Simulation summary

When monoclinic Cr3(PO4)2 (chromium(II) phosphate) [P21/c, #14] (600 K) is calculated with r2SCAN+U, the cubic forces at classical thermal displacements percent of harmonic is 19, the four phonon percent of heat carrying phonons scattering is 17 and the tunnelling percent of conductivity is 19. We ran r²SCAN on monoclinic BiInO6Sr2 [P21/c, #14] (600 K) and found that its cubic forces at classical thermal displacements percent of harmonic is 24, its four phonon percent of heat carrying phonons scattering is 16 and its tunnelling percent of conductivity is 30. We ran r²SCAN on cubic AgCoCr4Se8 [F-43m, #216] (300 K) and found that its cubic forces at classical thermal displacements percent of harmonic is 19, its four phonon percent of heat carrying phonons scattering is 6 and its tunnelling percent of conductivity is 3. We ran r²SCAN on perovskite calcium zirconium sulfide [Pnma, #62] (300 K) and found that its cubic forces at classical thermal displacements percent of harmonic is 18, its four phonon percent of heat carrying phonons scattering is 13 and its tunnelling percent of conductivity is 18.